According to PBEsol, RhAl (CsCl prototype), Σ3 (111)[1-10] symmetric tilt GB, C interstitial (1 solute atom per 0.61 nm²) (remark: not checked against measurements; the fracture surfaces are metastable) has a Rice-Wang change in the work of separation per solute atom (negative if embrittling) (solute at its most stable site on either fracture surface) of -1.14 eV.

According to PBEsol, O solute atom at the [1-10]-axis Σ3 symmetric tilt CSL boundary on the (112) plane of bcc Mo (1 solute atom per 0.73 nm²) (remark: only its sign in r2SCAN was checked against measurements) has a Rice-Wang change in the work of separation per solute atom (negative if embrittling) (solute left where the cleavage finds it) of -2.47 eV.

At the RPBE level, substitutional W on the Al site at the Σ3 (112)[1-10] symmetric tilt grain boundary of CsCl-type IrAl (1 solute atom per 0.88 nm²) (remark: not checked against measurements) shows a Rice-Wang change in the work of separation per solute atom (negative if embrittling) (solute at its most stable site on either fracture surface) of -1.01 eV.

According to r2SCAN, the RuAl(110)/Ti(0001) coincidence interface containing interstitial nitrogen (solute coverage 1 atom per 1.26 nm², 10:18 coincidence cell, 5.3° rotation, Ti strained -2.2% and -4.2%) (remark: this method missed its lab check; an idealized interface, with no sites tried inside the Ti; the conductor would break within itself first) has a Rice-Wang change in the work of separation per solute atom (negative if embrittling) (solute on the Ti fracture surface) of -0.87 eV and a change in the work of separation per area (solute on the Ti fracture surface) of -0.11 J/m².

At the PBEsol level, Cd impurity at the (10-12) symmetric tilt boundary with [1-210] tilt axis in hexagonal close-packed Ti (1 solute atom per 0.81 nm²) (remark: only its sign in r2SCAN was checked against measurements; the host has moments that may be an artifact) shows a Rice-Wang change in the work of separation per solute atom (negative if embrittling) (solute at its most stable site on either fracture surface) of -0.79 eV.

At the PBEsol level, Mg solute atom at the Σ3 (111) symmetric tilt grain boundary about [1-10] in fcc Cu (1 solute atom per 0.66 nm²) (remark: only its sign in r2SCAN was checked against measurements) shows a Rice-Wang change in the work of separation per solute atom (negative if embrittling) (solute at its most stable site on either fracture surface) of -0.63 eV.

According to PBEsol, Ag impurity at the (11-21) symmetric tilt boundary with [1-100] tilt axis in hexagonal close-packed Ru (1 solute atom per 0.84 nm²) (remark: only its sign in r2SCAN was checked against measurements) has a Rice-Wang change in the work of separation per solute atom (negative if embrittling) (solute at its most stable site on either fracture surface) of -2.01 eV.

According to PBEsol, interstitial O at the metastable form of the coincidence interface of C54 TiSi2(001) with N-terminated TiN(111) (1 solute atom/1.38 nm², supercell matching 7:19 surface cells, rotation θ = 4.2°, ε(TiN) = -3.1%, -3.6%, with a < b < c) (remark: the same calculation in r2SCAN missed its lab check; an idealized interface, with no sites tried inside the TiN; the clean interface may be only metastable; the fracture surfaces are metastable; the conductor would break within itself first) has a Rice-Wang change in the work of separation per solute atom (negative if embrittling) (solute on the TiSi2 fracture surface) of -2.55 eV.

According to PBEsol, substitutional Ti on the Ru site at the Σ3 (112)[1-10] symmetric tilt grain boundary of CsCl-type RuAl (1 solute atom per 0.87 nm²) (remark: not checked against measurements) has a Rice-Wang change in the work of separation per solute atom (negative if embrittling) (solute at its most stable site on either fracture surface) of -1.65 eV.

According to RPBE, W_Co at the Σ11 (113)[1-10] symmetric tilt grain boundary in CaF2-type CoSi2 (1 solute atom per 0.94 nm²) (remark: not checked against measurements; the fracture surfaces are metastable) has a Rice-Wang change in the work of separation per solute atom (negative if embrittling) (solute at its most stable site on either fracture surface) of -0.14 eV.

According to PBEsol, C segregated to the Ir(111)/Ru(0001) coherent interface (solute coverage 1 atom per 0.77 nm², 1:1 coincidence cell, 0° rotation, Ru strained 0.5% and 0.5%) (remark: the same calculation in r2SCAN missed its lab check; an idealized interface, with no sites tried inside the Ru; the conductor would break within itself first) has a Rice-Wang change in the work of separation per solute atom (negative if embrittling) (solute on the Ru fracture surface) of -2.07 eV.

At the r2SCAN level, interstitial N at the metastable form of the coincidence interface of IrAl(110) with O-terminated α-quartz SiO2(0001) (areal solute density 1/1.27 nm⁻², commensurate 10:6 surface cells, θ = 0°, ε(SiO2) = 1.4%, -0.6%) (remark: this method missed its lab check; an idealized interface, with no sites tried inside the SiO2; the partner has distorted; the clean interface may be only metastable; the host has moments that may be an artifact; the conductor would break within itself first; the fracture surfaces are metastable; the bare oxygen-rich face may have a lower form) shows a Rice-Wang change in the work of separation per solute atom (negative if embrittling) (solute on the IrAl fracture surface) of -0.54 eV and a change in the work of separation per area (solute on the IrAl fracture surface) of -0.07 J/m².

According to RPBE, interstitial N at the coincidence interface of Pnma NiSi(010) with Ta-terminated WC-type TaN(0001) (one solute atom per 1.42 nm², matched at 5:19 surface cells, rotated by 7.4°, TaN strained by 3.5% and -3%) (remark: the same calculation in r2SCAN missed its lab check; an idealized interface, with no sites tried inside the TaN; the conductor would break within itself first) has a Rice-Wang change in the work of separation per solute atom (negative if embrittling) (solute on the TaN fracture surface) of -2.01 eV.

According to PBEsol, fcc Ir symmetric tilt Σ5 (310)/[001] GB with P solute (1 solute atom per 0.94 nm²) (remark: only its sign in r2SCAN was checked against measurements) has a Rice-Wang change in the work of separation per solute atom (negative if embrittling) (solute at its most stable site on either fracture surface) of -1.85 eV.

At the PBEsol level, C occupying an interstitial site at the coincidence boundary between Al3Sc(111) and Ti-terminated TiN(111) (areal solute density 1/0.87 nm⁻², commensurate 1:4 surface cells, θ = 0°, ε(TiN) = -3.4%, -3.4%) (remark: the same calculation in r2SCAN missed its lab check; an idealized interface, with no sites tried inside the TiN; the conductor would break within itself first) shows a Rice-Wang change in the work of separation per solute atom (negative if embrittling) (solute on the Al3Sc fracture surface) of 0.09 eV.

According to r2SCAN, boron segregated at the Mo(001)∥TiN(001) coincidence interface (areal solute density 1/0.79 nm⁻², commensurate 8:9 surface cells, θ = 45°, ε(TiN) = -0.7%, -0.7%) (remark: this method missed its lab check; an idealized interface, with no sites tried inside the TiN) has a Rice-Wang change in the work of separation per solute atom (negative if embrittling) (solute on the TiN fracture surface) of 2.81 eV and a change in the work of separation per area (solute on the TiN fracture surface) of 0.57 J/m².

According to RPBE, Cu on the Al sublattice at the Σ5 (310)[001] symmetric tilt GB of Cu3Au-type Al3Sc (1 solute atom per 1.06 nm²) (remark: not checked against measurements) has a Rice-Wang change in the work of separation per solute atom (negative if embrittling) (solute at its most stable site on either fracture surface) of 0.38 eV.

According to RPBE, interstitial C at the metastable form of the coincidence interface of Al-terminated θ-CuAl2(001) with Ta-terminated WC-type TaN(0001) (areal solute density 1/1.08 nm⁻², commensurate 3:15 surface cells, θ = 15°, ε(TaN) = 0.1%, -3.7%) (remark: the same calculation in r2SCAN missed its lab check; an idealized interface, with no sites tried inside the TaN; the clean interface may be only metastable; the conductor would break within itself first; the fracture surfaces are metastable) has a Rice-Wang change in the work of separation per solute atom (negative if embrittling) (solute on the CuAl2 fracture surface) of -0.25 eV.

At the PBEsol level, interstitial N segregated to the tetragonal MoSi2(110)/TiN(111) interface with Ti termination of the TiN (areal solute density 1/0.71 nm⁻², commensurate 4:9 surface cells, θ = 0.1°, ε(TiN) = 0.9%, 0.6%) (remark: the same calculation in r2SCAN missed its lab check; an idealized interface, with no sites tried inside the TiN; the conductor would break within itself first) shows a Rice-Wang change in the work of separation per solute atom (negative if embrittling) (solute on the MoSi2 fracture surface) of -0.67 eV.

According to RPBE, Si on an Al site at the Σ5 (310)[001] symmetric tilt grain boundary of θ-phase CuAl2 (1 solute atom per 0.91 nm²) (remark: not checked against measurements) has a Rice-Wang change in the work of separation per solute atom (negative if embrittling) (solute at its most stable site on either fracture surface) of -0.22 eV.

At the PBEsol level, B interstitial at the coincidence-site interface between Si-terminated CoSi2(111) and N-terminated WC-type TaN(0001) (areal solute density 1/0.86 nm⁻², commensurate 7:12 surface cells, θ = 10.9°, ε(TaN) = -2.2%, -2.2%) (remark: the same calculation in r2SCAN missed its lab check; an idealized interface, with no sites tried inside the TaN; a lower structure may exist; the clean interface may be only metastable; the conductor would break within itself first; the fracture surfaces are metastable) shows a Rice-Wang change in the work of separation per solute atom (negative if embrittling) (solute on the CoSi2 fracture surface) of 1.05 eV.

At the PBEsol level, boron at the coincidence-lattice interface between Mo(110) and bcc Ta(110) (solute coverage 1 atom per 0.63 nm², 9:8 coincidence cell, 19.5° rotation, Ta strained 1.1% and 1.1%) (remark: the same calculation in r2SCAN missed its lab check; an idealized interface, with no sites tried inside the Ta; an atom of the conductor has entered the other material) shows a Rice-Wang change in the work of separation per solute atom (negative if embrittling) (solute on the Ta fracture surface) of -1.15 eV.

At the r2SCAN level, interstitial F at the coincidence interface of B20 CoSi(001) with Ti-terminated TiN(111) (areal solute density 1/1.15 nm⁻², commensurate 6:15 surface cells, θ = 0°, ε(TiN) = 1.5%, -2.4%) (remark: this method missed its lab check; an idealized interface, with no sites tried inside the TiN; may not be fully relaxed; the host has moments that may be an artifact; the interface was relaxed in a higher electronic state; the conductor would break within itself first) shows a Rice-Wang change in the work of separation per solute atom (negative if embrittling) (solute on the CoSi fracture surface) of -1.60 eV and a change in the work of separation per area (solute on the CoSi fracture surface) of -0.22 J/m².

At the r2SCAN level, interstitial nitrogen at the coincidence boundary between RuAl(110) and the Ta-terminated (0001) surface of WC-type TaN (areal solute density 1/1.51 nm⁻², commensurate 6:10 surface cells, θ = 24.7°, ε(TaN) = 1.6%, -0.5%) (remark: this method missed its lab check; an idealized interface, with no sites tried inside the TaN; its electronic state is unsure; the host has moments that may be an artifact; the conductor would break within itself first) shows a Rice-Wang change in the work of separation per solute atom (negative if embrittling) (solute on the RuAl fracture surface) of 0.15 eV and a change in the work of separation per area (solute on the RuAl fracture surface) of 0.02 J/m².